Simulation summary

Calculations on NaLiCa2SbP [Pm] with HSE06 yield a density of 2.614 g/cm³, a mean distance to the nearest neighbour of 2.887 Å, a lattice constant a of 6.970 Å, a lattice constant b of 4.905 Å, a lattice constant c of 9.765 Å and a β of the conventional cell of 90.23 °. Calculations on InB4PSbAs3 [P1] with r²SCAN yield a density of 5.434 g/cm³, a mean distance to the nearest neighbour of 2.126 Å, a lattice constant a of 5.098 Å, a lattice constant b of 6.170 Å, a lattice constant c of 6.229 Å and a mean distance from Sb to its 3 nearest neighbours of 2.286 Å. With r²SCAN, we obtain for Na2BeGeSe2S2 [C2] a density of 3.247 g/cm³, a mean distance to the nearest neighbour of 2.334 Å, a lattice constant a of 8.991 Å, a lattice constant b of 8.795 Å, a lattice constant c of 6.292 Å and a β of the conventional cell of 134.0 °. Calculations on BaCaCdAg [Amm2] with r²SCAN yield a density of 4.874 g/cm³, a mean distance to the nearest neighbour of 3.130 Å, a lattice constant a of 4.852 Å, a lattice constant b of 4.418 Å, a lattice constant c of 12.64 Å and a mean distance from the Cd site to its 9 nearest neighbours of 3.324 Å. With r²SCAN, we obtain for CaAu4Ag2 [I4/mmm] a density of 12.65 g/cm³, a mean distance to the nearest neighbour of 2.814 Å, a lattice constant a of 7.141 Å, a lattice constant c of 5.373 Å and a mean distance from the Ca site to its 12 nearest neighbours of 3.249 Å. With HSE06, we obtain for Sr4Ga6O12Te [I-43m] a density of 4.058 g/cm³, a mean distance to the nearest neighbour of 2.002 Å, a lattice constant a of 9.622 Å and a mean distance from the Ga site to its 4 nearest neighbours of 1.834 Å. With PBEsol, we obtain for LaPd5Sn2 [I4/mmm] a density of 10.50 g/cm³, a mean distance to the nearest neighbour of 2.870 Å, a lattice constant a of 6.916 Å, a lattice constant c of 6.007 Å, a mean distance from Pd to its 12 nearest neighbours of 2.990 Å and a mean distance from La to its 12 nearest neighbours of 2.990 Å. Calculations on YRhAu2 [I4/mmm] with r²SCAN yield a density of 13.39 g/cm³, a mean distance to the nearest neighbour of 2.834 Å, a lattice constant a of 4.008 Å, a lattice constant c of 9.043 Å and a mean distance from the Rh site to its 12 nearest neighbours of 2.959 Å. Calculations on Cs4BeBi2 [R-3m] with r²SCAN yield a density of 4.280 g/cm³, a mean distance to the nearest neighbour of 3.230 Å, a lattice constant a of 6.551 Å, a lattice constant c of 30.02 Å and a mean distance from the Bi site to its first shell of neighbours of 2.346 Å. Calculations on MgGa3 [Pm-3m] with r²SCAN (remark: doubtful: two programs disagree under PBEsol) yield a density of 5.493 g/cm³. Calculations on SbGa3N3As [Cm] with r²SCAN yield a density of 6.142 g/cm³, a mean distance to the nearest neighbour of 2.047 Å, a lattice constant a of 12.94 Å, a lattice constant b of 3.465 Å, a lattice constant c of 5.794 Å and a β of the conventional cell of 111.2 °. With r²SCAN, we obtain for Ir3WO8 [Immm] a density of 11.32 g/cm³, a mean distance to the nearest neighbour of 1.961 Å, a lattice constant a of 6.296 Å, a lattice constant b of 6.393 Å, a lattice constant c of 6.474 Å and a mean distance from Ir to its 6 nearest neighbours of 2.009 Å. Calculations on Rb2V2BrCl5 [Amm2] with r²SCAN (remark: not the ground state; doubtful: the run may have ended in a false, metastable or unconverged electronic or spin state) yield a density of 3.392 g/cm³, a mean distance to the nearest neighbour of 2.687 Å, a lattice constant a of 5.760 Å, a lattice constant b of 7.164 Å, a lattice constant c of 12.57 Å and a mean distance from Br to its 2 nearest neighbours of 2.607 Å. With HSE06, we obtain for Ca2AuBi [Fm-3m] (-1.5% biaxial strain in the (001) plane) a density of 7.505 g/cm³, a mean distance to the nearest neighbour of 3.269 Å, a shortest distance from Au to its first shell of neighbours of 3.269 Å, a longest distance from Au to its first shell of neighbours of 3.269 Å and a strain normal to the (001) plane of 0.615 %. With HSE06, we obtain for NaGaSn [P6_3/mmc] a density of 4.167 g/cm³, a mean distance to the nearest neighbour of 2.909 Å, a lattice constant a of 4.490 Å, a lattice constant c of 9.652 Å and a mean distance from the Sn site to its 3 nearest neighbours of 2.592 Å. Calculations on silver gallium germanium sulfide [I-4] with HSE06 yield a density of 3.886 g/cm³, a mean distance to the nearest neighbour of 2.283 Å, a lattice constant a of 5.773 Å and a lattice constant c of 9.706 Å. Experimentally, AgGaGeS4 (orthorhombic, Fdd2) has a density of 3.9726 g/cm³ (X-ray density). With r²SCAN, we obtain for Pt5AgP [P4/mmm] a density of 17.05 g/cm³, a mean distance to the nearest neighbour of 2.523 Å, a lattice constant a of 3.917 Å, a lattice constant c of 7.076 Å and a mean distance from the Ag site to its 12 nearest neighbours of 2.841 Å. With r²SCAN, we obtain for CsLuSTe [R3m] a density of 5.941 g/cm³, a mean distance to the nearest neighbour of 3.022 Å, a lattice constant a of 4.211 Å, a lattice constant c of 25.53 Å and a mean distance from the Lu site to its 6 nearest neighbours of 2.892 Å. With r²SCAN, we obtain for Rb2HfCl6 [P-3m1] a density of 3.591 g/cm³, a mean distance to the nearest neighbour of 2.701 Å, a lattice constant a of 7.126 Å, a lattice constant c of 5.910 Å and a mean distance from the Hf site to its 6 nearest neighbours of 2.454 Å. Calculations on RuPt2Ag [P4/mmm] with r²SCAN yield a density of 16.26 g/cm³, a mean distance to the nearest neighbour of 2.704 Å, a lattice constant a of 2.754 Å, a lattice constant c of 8.065 Å and a mean distance from the Ag site to its 12 nearest neighbours of 2.867 Å. With r²SCAN, we obtain for Ti4CN2 [I-4m2] a density of 4.992 g/cm³, a mean distance to the nearest neighbour of 2.073 Å, a lattice constant a of 4.236 Å, a lattice constant c of 8.582 Å and a mean distance from the Ti site to its first shell of neighbours of 2.114 Å. With r²SCAN, we obtain for Ge4S7O [P1] a density of 3.171 g/cm³, a mean distance to the nearest neighbour of 2.099 Å, a lattice constant a of 5.838 Å, a lattice constant b of 5.866 Å, a lattice constant c of 8.134 Å and a mean distance from S to its 2 nearest neighbours of 2.226 Å. Calculations on zinc monoantimonide [P-1] with r²SCAN yield a density of 5.924 g/cm³, a mean distance to the nearest neighbour of 2.629 Å, a lattice constant a of 4.483 Å, a lattice constant b of 4.508 Å, a lattice constant c of 6.377 Å and a mean distance from the Sb site to its 5 nearest neighbours of 2.763 Å. In experiments on ZnSb (Pbca), the density is 6.383 g/cm³. Calculations on Al3BP4 [Amm2] with r²SCAN yield a density of 2.450 g/cm³, a mean distance to the nearest neighbour of 2.187 Å, a lattice constant a of 3.700 Å, a lattice constant b of 7.448 Å, a lattice constant c of 10.61 Å and a mean distance from the Al site to its 4 nearest neighbours of 2.341 Å. Calculations on Ti3In [P4/mmm] with r²SCAN yield a density of 5.908 g/cm³, a mean distance to the nearest neighbour of 2.836 Å, a lattice constant a of 3.286 Å, a lattice constant c of 6.729 Å and a mean distance from the Ti site to its first shell of neighbours of 2.952 Å. Calculations on FeCo2Ga [Fm-3m] (+1.6% biaxial strain in the (001) plane) with r²SCAN yield a density of 8.739 g/cm³, a mean distance to the nearest neighbour of 2.468 Å, a shortest distance from Co to its first shell of neighbours of 2.468 Å, a longest distance from Co to its first shell of neighbours of 2.468 Å and a strain normal to the (001) plane of -1.725 %. With r²SCAN, we obtain for Pd2AgSn [P4/mmm] a density of 10.73 g/cm³, a lattice constant a of 3.361 Å, a lattice constant c of 6.023 Å and a mean distance from the Pd site to its 10 nearest neighbours of 2.853 Å. With r²SCAN, we obtain for In4NSb2As [Cm] a density of 5.955 g/cm³, a mean distance to the nearest neighbour of 2.454 Å, a lattice constant a of 14.10 Å, a lattice constant b of 4.256 Å, a lattice constant c of 7.484 Å and a β of the conventional cell of 100.6 °. With r²SCAN, we obtain for Pt3CuAl2 [P4/mmm] a density of 13.89 g/cm³, a mean distance to the nearest neighbour of 2.612 Å, a lattice constant a of 3.152 Å, a lattice constant c of 8.457 Å and a mean distance from the Pt site to its first shell of neighbours of 2.718 Å. With PBEsol, we obtain for Heusler MnFe2Si (-1.5% uniaxial strain along [001]) a density of 7.699 g/cm³, a mean distance to the nearest neighbour of 2.390 Å, a shortest distance from Si to its first shell of neighbours of 2.390 Å, a longest distance from Si to its first shell of neighbours of 2.390 Å and a mean transverse strain of 0.705 %. Calculations on CGeSi4 [Imm2] with r²SCAN yield a density of 3.252 g/cm³, a mean distance to the nearest neighbour of 2.176 Å, a lattice constant a of 3.595 Å, a lattice constant b of 3.606 Å, a lattice constant c of 15.52 Å and a mean distance from the C site to its 4 nearest neighbours of 2.057 Å. With r²SCAN, we obtain for B2 PdAl (+1.2% biaxial strain in the (001) plane) (remark: doubtful: the k-mesh, or the interpolation on it, may be too coarse) a density of 7.759 g/cm³, a mean distance to the nearest neighbour of 2.647 Å, a shortest distance from Pd to its first shell of neighbours of 2.647 Å, a longest distance from Pd to its first shell of neighbours of 2.647 Å and a strain normal to the (001) plane of -1.901 %. In experiments on unstrained PdAl (cubic, Pm-3m), the density is 7.812 g/cm³ (phase stable above 1128 K, X-ray).